## Li2MgSiTe4 in I-4
derived from HSE06, and from the study of doping limits (r²SCAN+rVV10, against HSE06's band edges) results
span between the two doping limits: 0.71 eV

## Li2Mg5N4 in I-42m
derived from HSE06, and from the study of doping limits (r²SCAN, against HSE06's band edges) results
span between the two doping limits: 0.26 eV

## LiSiSe2 in P-1
derived from HSE06, and from the study of doping limits (r²SCAN, against HSE06's band edges) results
span between the two doping limits: 1.21 eV

## LiAgCuMg4In2AlS10 in P1
derived from HSE06, and from the study of doping limits (r²SCAN, against HSE06's band edges) results
span between the two doping limits: 0.62 eV